compound	symmetry	theory	bulk modulus [GPa]
Li$_3$Co$_2$GaO$_6$	C2/m	r2SCAN+U	155
Hf$_2$Pt	I4/mmm	r²SCAN	161